First-principles data

Calculations on substitutional O on the C site at the Si core of the Lomer edge dislocation in cubic SiC in F-43m, No. 216 (Burgers vector 1/2⟨110⟩, line along ⟨110⟩, glide plane (001), core structure: 5/7 ring, one defect per 12.3 Å of line) with DFT-r2SCAN (remark: the crystal between the cell's cores is strongly sheared) yield an O nearest-neighbour distance at the dislocation core (q = +2) of 1.72 Å, a Löwdin atomic charge of O at the dislocation core (defect charge state +2) of -0.79 e, a lowest-energy site to core center distance (q = +2) of 1.7 Å and a percentage excess in Voronoi volume, in the pristine core, at its preferred site in charge state +2 of 32.7 %.
Calculations on substitutional O on the As site at the Al-core 90° Shockley partial in cubic AlAs in F-43m, No. 216 (Burgers vector 1/6⟨112⟩, line along ⟨110⟩, glide plane (111), core structure: glide set, with the double-period reconstruction, one defect per 16.1 Å of line) with DFT-r2SCAN yield an O nearest-neighbour distance at the dislocation core (q = +1) of 1.88 Å, a Löwdin atomic charge of O at the dislocation core (defect charge state +1) of -0.81 e, a lowest-energy site to core center distance (q = +1) of 1.0 Å and a percentage excess in Voronoi volume, in the pristine core, at its preferred site in charge state +1 of 1.4 %.